Calculations on orthorhombic MgZr2O5 [Cmcm, no. 63] (under an applied pressure of 5 GPa) with DFT (PBEsol) yield a conduction-band effective mass of 1.46 mₑ.